OFR2 run on Ge2 Pb3 Sn1 [I-4m2] finished: E_f = 0.2 eV per atom
r2SCAN+SOC run on Li1 Pd1 Pt1 Zn1 [I4/mmm] finished: E_f = -0.6 eV per atom
PET-OMat-S (machine-learned potential) run on Al3 Nb1 Ni2 [P4/mmm] finished: E_f = -0.6 eV per atom
r2SCAN meta-GGA run on Ag5 Ni3 [Amm2] finished: E_f = 0.2 eV per atom
r2SCAN meta-GGA run on Ni2 Sn1 Zr1 [P6_3/mmc] finished: E_f = -0.5 eV per atom
r2SCAN meta-GGA run on Co3 Cu4 Pt1 [P2/m] finished: E_f = 0.1 eV per atom
MACE-MPA-0+D3(BJ) (machine-learned potential) run on Ir1 Li1 Si1 Zr1 [F-43m] finished: E_f = -0.9 eV per atom
BLYP run on Ag3 Ir2 Ti3 [R-3m] (remark: doubtful: it includes the strain energy of another functional's geometry) finished: E_f = 0.0 eV per atom
r2SCAN meta-GGA run on Pd7 Sn1 [Fm-3m] finished: E_f = -0.3 eV per atom
PET-OMat-S (machine-learned potential) run on Fe2PtMn3Ni2 [R3m] finished: E_f = 0.0 eV per atom
DFT (PBEsol) run on Co7Au2 [P-31m] finished: E_f = 0.2 eV per atom
HSE06 hybrid DFT run on B2 La1 V2 [I4/mmm] (remark: doubtful: it includes the strain energy of another functional's geometry) finished: E_f = -0.2 eV per atom
SOGGA run on ScFeO3 [R-3c] finished: E_f = -2.3 eV per atom
r2SCAN meta-GGA run on Ir2 Pt1 Zr1 [P4/mmm] finished: E_f = -0.9 eV per atom
r2SCAN meta-GGA run on Au1 Ba2 Rh1 [R3m] finished: E_f = -0.4 eV per atom
DFT (PBEsol) run on Pb3 S1 Se3 Sn1 [I4mm] finished: E_f = -0.5 eV per atom
HSE06 hybrid DFT run on Ga4 Hf1 Zr2 [Immm] finished: E_f = -0.6 eV per atom
SCAN run on C3 N1 V6 [R3] (remark: doubtful: it includes the strain energy of another functional's geometry) finished: E_f = -0.7 eV per atom
r2SCAN meta-GGA run on Co2 Ge3 La2 Pb1 Si2 [Ima2] finished: E_f = -0.5 eV per atom
DFT (PBEsol) run on HfCr3Al2C2 [P3m1] finished: E_f = -0.3 eV per atom
BEEF-vdW run on H1 Ni1 Se2 [Pmn2_1] (remark: doubtful: it includes the strain energy of another functional's geometry) finished: E_f = -0.1 eV per atom
DFT (PBEsol) run on BaRh2B2 [I4/mmm] finished: E_f = -0.5 eV per atom
r2SCAN meta-GGA run on CaZnCdTeO6 [R3] finished: E_f = -1.8 eV per atom
BEEF-vdW run on Y3Si7 [Cmmm] (remark: doubtful: it includes the strain energy of another functional's geometry) finished: E_f = -0.3 eV per atom
DFT-LDA run on Cd2 Pb3 S3 Se2 [Imm2] (remark: doubtful: it includes the strain energy of another functional's geometry) finished: E_f = -0.4 eV per atom
r2SCAN meta-GGA run on Hg1 Mg2 Te5 Zn2 [I-4m2] finished: E_f = -0.7 eV per atom
DFT (PBEsol) run on Li3 Mg1 Pt4 Zn4 [Cm] finished: E_f = -0.5 eV per atom
DFT (PBEsol) run on Au4 Cu1 [I4/mmm] finished: E_f = 0.0 eV per atom
r2SCAN meta-GGA run on Al5 As1 P4 [R-3m] finished: E_f = -0.4 eV per atom
rev-vdW-DF2 run on Ga4TeSe2S [P3m1] finished: E_f = -0.5 eV per atom
PET-OMat-S (machine-learned potential) run on W2Fe3P [P63/mmc] finished: E_f = -0.2 eV per atom
DFT (PBEsol) run on Co1 Pt1 Si2 W2 [R-3m] finished: E_f = 0.2 eV per atom